Computed values

According to DD-RSH-CAM with spin-orbit coupling, CaYAlSiO6 (space group Pc) has a theoretical energy gap of 8.43 eV.

According to G₀W₀@r²SCAN (with r²SCAN's spin-orbit coupling added), TeO2 (space group P212121) has a minimum vertical band gap from one-shot GW with spin-orbit coupling of 4.73 eV and a theoretical G₀W₀+SOC gap difference Eg(direct) − Eg(fundamental) of 0.12 eV.